formula & symmetry & method & remark & formation energy [eV per atom] & measured \\
\hline
trigonal ordered Mg$_{0.5}$Zn$_{0.5}$Se & No. 156 & SCAN & doubtful: it includes the strain energy of another functional's geometry & -1.09 & - \\
tetragonal Ti$_{2}$RuMo & No. 123 & PBEsol & - & -0.42 & - \\
tetragonal Na$_{2}$HgO$_{2}$ & No. 139 & PBEsol & - & -1.11 & - \\
cubic AlSb & No. 216 & PBEsol & - & -0.11 & formation enthalpy -0.261 eV/atom (zincblende, 298.15 K) \\